Simulation summary

m-ZrO2, complex of a C-for-O substitution and a Si-for-Zr substitution, -2 charge state, on the oxygen site with 4 zirconium neighbors between 2.15 and 2.27 Å by r²SCAN (remark: such values missed their lab check, which had only other elements) -> defect-induced change in the 3d binding energy of one zirconium atom 2.5 Å from the center of the defect (initial-state model, relative to the perfect crystal) -0.92 eV, defect-induced change in the 3d binding energy of one zirconium atom 2.7 Å from the center of the defect (initial-state model, relative to the perfect crystal) -0.76 eV, defect-induced change in the 3d binding energy of one zirconium atom 2.8 Å from the center of the defect (initial-state model, relative to the perfect crystal) -0.87 eV, defect-induced change in the 3d binding energy of one zirconium atom 3.5 Å from the center of the defect (initial-state model, relative to the perfect crystal) -0.34 eV, defect-induced change in the 3d binding energy of one zirconium atom 3.9 Å from the center of the defect (initial-state model, relative to the perfect crystal) -0.55 eV